First-principles data

[optB88-vdW//rev-vdW-DF2] CH3C(CH2)NH2 adsorbed on NiSi(111) exposing both Ni and Si atoms (remark: the same calculation in rev-vdW-DF2 missed its lab check): binding energy to the surface (negative if bound) = -2.27 eV, formation energy relative to CH4(g), NH3(g) and H2(g) = 0.94 eV
[ωB97M-V//ωB97X-D3(BJ)] electron-attachment-induced NH2 loss from gas-phase WCl4(NH2) giving WCl4⁻ (remark: not checked against measurements): thermodynamic energy threshold E_thr at 0 K = 0.74 eV
[r2SCAN-D4//ωB97X-D3(BJ)] electron ionization of gaseous SrS with loss of a neutral sulfur atom to leave Sr⁺ + 2e⁻ (remark: not checked against measurements): thermodynamic energy threshold E_thr at 0 K = 9.44 eV
[RPBE] Ru/Au(111) (single adatom) (remark: the same calculation in r2SCAN+rVV10 missed its lab check on barriers): lowest hopping diffusion barrier = 0.073 eV
[r2SCAN+rVV10] one Y atom on free-standing monolayer 1H-WS2 with one W vacancy (remark: this method missed its lab check): E_sheet + E_free atom − E_sheet+atom at the most stable site = 10.44 eV, penetration transition-state energy vs. free atom = -6.75 eV, energy relative to bulk Y at its deepest site = -6.11 eV, energy relative to bulk Y at the transition state for passing through = -2.41 eV, energy at the most stable site relative to an adatom on the pristine sheet = -8.46 eV, relative energy of the pass-through transition state (zero: adatom on pristine sheet) = -4.77 eV
[ωB97M-V//ωB97X-D3(BJ)] protonolysis reaction Al(CH3)3 + HN(CH3)2 → Al(N(CH3)2)(CH3)2 + CH4 in the gas phase: reaction enthalpy ΔHr (298 K) = -100.1 kJ/mol, ΔG_rxn (100 °C, 1 bar) = -86.0 kJ/mol, ΔG_rxn (200 °C, 1 bar) = -82.4 kJ/mol, ΔG_rxn (300 °C, 1 bar) = -78.8 kJ/mol, ΔG_rxn (400 °C, 1 bar) = -75.2 kJ/mol
[ωB97X-D3(BJ)] gaseous CoCp(CO)(PH3)⁺, doublet, cation of: carbonyl(cyclopentadienyl)(phosphine)cobalt: zero-point vibrational energy = 3.339 eV
[r2SCAN+rVV10] α-cristobalite SiO2(101) with 4.9 single silanols per nm², surface O atom (bonded to H and Si, and to Hf of the adsorbate; 0.2 Å below the adsorbate-free surface's top heavy atom) beside the adsorbed product of the step In-O-H* + HfCl4 → In-O-HfCl3* + HCl (earlier: InMe3 binds at O-H and loses Me as CH4, then H2O replaces the grafted group's Me with OH, releasing CH4 (twice)), coverage 0.61 per nm² (remark: the product may have lower forms): interatomic distance between bonded O and H atoms = 0.98 angstrom, interatomic distance between bonded O and Si atoms = 1.69 angstrom, bond length between surface O and adsorbate Hf = 2.27 angstrom